We ran PET-OMat-S+D3(BJ) (machine-learned potential) on monoclinic InGa<sub>3</sub>Al<sub>2</sub>N<sub>6</sub> (space group #8) (remark: without LO-TO splitting) and found that its highest optical phonon frequency at Γ is 748 1/cm.

When a sheet of Mo2Ta2Se3Te5 is calculated with PBE+D3(BJ) (remark: doubtful), the work function φ is 4.69 eV.

We ran PBEsol on orthorhombic AuIn<sub>3</sub> (space group #71) (remark: without LO-TO splitting) and found that its highest optical phonon frequency at Γ is 153 1/cm.

When K2NaAsCl6 (space group Fm-3m) (at 2 GPa) is calculated with r2SCAN, the lattice constant a is 10.06 angstrom, the ρ is 2.537 g cm⁻³, the average nearest-neighbour interatomic distance is 2.683 angstrom, the smallest first-neighbour distance of arsenic is 2.448 angstrom, the maximum distance from As to its first-shell neighbors is 2.448 angstrom and the relative change in volume ΔV/V<sub>0</sub> is -6.680 %.

We ran PBEsol on Li12CrMoN8 (space group P-4m2) and found that its cell volume per atom is 9.4 Å^3/atom.

We ran PBE+U on orthorhombic Gd<sub>3</sub>Ag<sub>4</sub>Ge<sub>4</sub> (space group #71) and found that its cell volume per atom is 20.9 Å^3/atom.

When cubic tin arsenide (SnAs) (space group #225) (fixed SnP cell) is calculated with r2SCAN, the incompressibility is 115 GPa.

When a two-dimensional structure of indium(III) chloride (InCl<sub>3</sub>) is calculated with PW91, the calculated direct band gap is 4.010 eV.